First-principles data

single Fe adatom on free-standing monolayer h-BN with an H-terminated six-atom ring vacancy (6 rim atoms, one H each), relaxed adsorption geometry by r2SCAN+rVV10 → Q_B(Fe) 0.24 e, local magnetic moment on the Fe atom from Hirshfeld partitioning 3.80 μB, total magnetization 4 μB, nearest-neighbor Fe–B distance 2.13 Å